DFT results

Calculations on V2AlC MAX phase in P63/mmc with HSE06 yield a density of states within about 0.4 eV of the Fermi level of 0.392 states/eV per atom.
With BEEF-vdW, we obtain for La4PoTe3 in Pm-3m a density of states within about 0.4 eV of the Fermi level of 0.948 states/eV per atom and an energy of mixing from LaPo and LaTe in the Fm-3m structure of 6.309 meV/atom.